alpha-As2Te3 [#12], substitutional Ca impurity at the As site (CaAs), 4i Wyckoff site, 3 Te neighbours, mean distance 2.67 Å; HSE06; distance between Ca and its nearest neighbor Te in the +1 charge state 3.14 Å; displacement of Ca from the lattice site in charge state +1 0.66 Å; distance between Ca and its nearest neighbor Te in the -1 charge state 3.09 Å; displacement of Ca from the lattice site in charge state -1 0.82 Å